First-principles data

HgBe₇S₆Te₂ [P3m1, #156] was studied in PBEsol, where its hole eff. mass (directional harmonic avg.) equals 0.337 m0.